CrMg$_{2}$N$_{3}$ (space group Cmc2$_{1}$) by r²SCAN => first moment of the normalized phonon density of states 424 cm⁻¹, T$_{D}$ derived from the average phonon frequency 813 K, maximum phonon gap 43 cm⁻¹, vibrational zero-point energy 78.8 meV atom⁻¹, constant-volume specific heat capacity at 298 K 0.739 J g⁻¹ K⁻¹